[DFT (r2SCAN)] Ca₂AcSbO₆ [#7]: hole mass (at 5° from a) = 3.7 m_e, hole mass (along b) = 4.6 m_e, hole mass (at 5° from the normal to the ab plane) = 9.4 m_e
[DFT (r2SCAN)] CsCO₂F [#11]: hole mass (at 4° from a) = 16 m_e, hole mass (along b) = 17 m_e
[DFT (r2SCAN)] SrAg₂O₄ [#88]: hole mass (in the ab plane) = 4.4 m_e, hole mass (along c) = 5.2 m_e
[DFT (r2SCAN)] CaCrO₄·H₂O [#61]: hole mass (along c) = 8.8 m_e, hole mass (along b) = 11 m_e, hole mass (along a) = 18 m_e
[r2SCAN+U] SrV₃O₈ [#12]: hole mass (at 8° from c) = 4.2 m_e, hole mass (along b) = 20 m_e, hole mass (at 8° from the normal to the bc plane) = 41 m_e
[r2SCAN+rVV10] C₇H₁₃CoN₆ [#11]: hole mass (along a) = 2.8 m_e, hole mass (along b) = 4.6 m_e, hole mass (normal to the ab plane) = 46 m_e
[DFT (r2SCAN)] Mg2WO5 [Cmcm]: hole mass (along b) = 1.4 m_e, hole mass (along c) = 1.6 m_e, hole mass (along a) = 6.3 m_e
[r2SCAN+rVV10] C₁₈H₂₄N₂O₄ [#2]: hole mass (at 4° from [110]) = 8.5 m_e, hole mass (at 18° from [01−1]) = 13 m_e